Simulation summary

[HSE06 hybrid DFT] 4H-silicon carbide in P6_3mc, Rh-on-Si substitution, 4H polytype, charge -1, spin 1, on the hexagonal site of Si, about Cs symmetry, nucleus: Rh with 4 C at 2.01 to 2.08 Å, part of the defect and with the most spin (remark: transition-metal guests' couplings missed their lab check; the ground state is unsure; the orbital term is left out, and may be large): A_iso(¹⁰³Rh) = 20.5 MHz, anisotropic ¹⁰³Rh hyperfine constant b (A∥ = a + 2b) = 9.65 MHz
[r2SCAN on HSE06 geometries] silicon, Rh in an interstitial position, charge +1, spin 1, about Td symmetry, nucleus: Rh with 10 Si at 2.45 to 2.75 Å, part of the defect and with the most spin (remark: transition-metal guests' couplings missed their lab check; the orbital term is left out, and may be large): A_iso(¹⁰³Rh) = 29.9 MHz, anisotropic ¹⁰³Rh hyperfine constant b (A∥ = a + 2b) = 0.00 MHz
[PBEsol on HSE06 geometries] magnesium oxide, Rh-on-Mg substitution, charge -1, spin 1, about Oh symmetry, nucleus: Rh with 6 O at 2.28 Å, part of the defect and with the most spin (remark: transition-metal guests' couplings missed their lab check; the orbital term is left out, and may be large): A_iso(¹⁰³Rh) = 42.9 MHz, anisotropic ¹⁰³Rh hyperfine constant b (A∥ = a + 2b) = 0.00 MHz